With vdW-DF3-opt1, we obtain for LaNi$_{4}$Y$_{2}$Zn$_{2}$(010) (C2/m) (8.2 Å thick film) (remark: doubtful: it includes the strain energy of another functional's geometry) a surface energy of 1.56 J/m². With r2SCAN, we obtain for AgAu$_{2}$Nb (R3m) a lattice constant a of 2.931 Å, a lattice constant c of 28.34 Å, a density of 14.05 g/cm³, a mean distance to the nearest neighbour of 2.888 Å and a shortest distance between two atoms of 2.873 Å. With r2SCAN+SOC, we obtain for BaLa$_{2}$Pt (R$\bar{3}$m) a formation energy of -0.58 eV per atom. With r2SCAN+rVV10, we obtain for the point defect S$_\text{F}$ in lutetium(III) fluoride (Pm$\bar{3}$m) (sublattice concentration 1/24) a substitution energy of 5.42 eV.